When a neutral vacant Fe site in NiFeB2 in Pmn2_1 (32-atom cell) is calculated with optB88-vdW, the density of electronic states g(E) within roughly 0.4 eV on either side of the Fermi level is 0.433 states/eV per atom.

We ran BLYP on W substituting for Ti in HfTi2C3 in P-3m1 (25% W) and found that its density of electronic states g(E) within roughly 0.4 eV on either side of the Fermi level is 0.225 states/eV per atom.

We ran GGA-PBE on TaSiC2 in P3m1 and found that its density of electronic states g(E) within roughly 0.4 eV on either side of the Fermi level is 0.410 states/eV per atom.

We ran DFT-LDA on a neutral vacant Pt site in Al3CuPt in P3m1 (under +2% of biaxial strain in the (0001) plane, 45-atom cell) (remark: doubtful) and found that its density of electronic states g(E) within roughly 0.4 eV on either side of the Fermi level is 0.227 states/eV per atom.

We ran WC on C54 TiSi2 in Fddd and found that its density of electronic states g(E) within roughly 0.4 eV on either side of the Fermi level is 0.348 states/eV per atom.

We ran r²SCAN on a B-for-Ge substitution in Si4GeC3 in P-43m (1 in 4) (remark: doubtful) and found that its density of electronic states g(E) within roughly 0.4 eV on either side of the Fermi level is 0.155 states/eV per atom.

We ran optB88-vdW on NbTa2N3 in P3 and found that its density of electronic states g(E) within roughly 0.4 eV on either side of the Fermi level is 0.112 states/eV per atom.

When As substituting for Ge in Si2CGe in P3m1 (1 in 9) is calculated with GGA-PBEsol, the density of electronic states g(E) within roughly 0.4 eV on either side of the Fermi level is 0.243 states/eV per atom.